{"compound": "ordered BiSbS1.5Te1.5", "space_group": "Cm, #8", "system": "uniaxially strained by +1.5% along [010], zero transverse strain", "method": "PET-MAD-S 1.6+D3(BJ) (machine-learned potential)", "strain energy [meV per atom]": 1.464, "uniaxial stress σ (positive in tension) [GPa]": 1.039}
{"compound": "TaN", "space_group": "I41md, #109", "system": "(110) biaxial strain, ε = -0.5%", "method": "PET-OMat-S (machine-learned potential)", "strain energy [meV per atom]": 1.255, "avg. in-plane stress (+ = tension) [GPa]": -3.541}
{"compound": "ZnHgMgTe3", "space_group": "Imm2, #44", "system": "uniaxially strained by +2% along [010], zero transverse strain", "method": "PET-OMAD-S (machine-learned potential)", "strain energy [meV per atom]": 2.558, "uniaxial stress σ (positive in tension) [GPa]": 1.283}
{"compound": "W2Se3Te", "system": "sheet, -1% biaxial strain in its plane", "method": "Stillinger-Weber (force field)", "strain energy [meV per atom]": 2.891, "mean in-plane 2D stress (positive = tensile) [N/m]": -1.456}
{"compound": "AgAu2", "space_group": "Immm", "system": "-4.5% biaxial strain in the (001) plane", "method": "EAM (force field)", "strain energy [meV per atom]": 37.99, "avg. in-plane stress (+ = tension) [GPa]": -7.286}
{"compound": "InPt4Pr", "space_group": "F-43m, #216", "system": "(001) in-plane biaxial strain of +1.5%, no out-of-plane cell relaxation", "method": "MACE-MPA-0 (machine-learned potential)", "strain energy [meV per atom]": 8.131, "avg. in-plane stress (+ = tension) [GPa]": 4.319}
{"compound": "monoclinic ZrO2", "space_group": "P21/c, #14", "system": "(001) in-plane biaxial strain of +1.5%, no out-of-plane cell relaxation", "method": "rigid-ion Morse (force field)", "strain energy [meV per atom]": 10.52, "avg. in-plane stress (+ = tension) [GPa]": 9.199}
{"compound": "RuCo3Si8", "space_group": "Cmmm", "system": "-2.25% biaxial strain in the (001) plane", "method": "MACE-MPA-0 (machine-learned potential)", "strain energy [meV per atom]": 11.34, "avg. in-plane stress (+ = tension) [GPa]": -6.297}
{"compound": "NbVC2", "space_group": "P-6m2, #187", "system": "(0001) biaxial strain, ε = -3%", "method": "PET-OMat-S (machine-learned potential)", "strain energy [meV per atom]": 24.62, "avg. in-plane stress (+ = tension) [GPa]": -14.82}
{"compound": "4H-Si", "space_group": "P63/mmc", "system": "+3% biaxial strain in the (11-20) plane", "method": "DFT (PBEsol)", "strain energy [meV per atom]": 22.64, "avg. in-plane stress (+ = tension) [GPa]": 5.824}
{"compound": "orthorhombic TiCaO3", "system": "(001) in-plane biaxial strain of +2%, no out-of-plane cell relaxation", "method": "SevenNet-l3i5 (machine-learned potential)", "strain energy [meV per atom]": 10.92, "avg. in-plane stress (+ = tension) [GPa]": 7.339}
{"compound": "In4Cu3Ni5", "space_group": "P3m1, #156", "system": "-2% [0001] uniaxial strain", "method": "SevenNet-0 (machine-learned potential)", "strain energy [meV per atom]": 2.204, "uniaxial stress σ (positive in tension) [GPa]": -2.626}